crystal & space group & system & functional & power reflection coefficient at 589 nm [%] & refractive index at 589 nm & refractive index at 193 nm & k at 193 nm \\
\hline
monoclinic V2MoGe2Si4 & No. 5 & at 6 GPa & DFT-PBEsol & 50.13 & 4.488 & 1.946 & 3.785 \\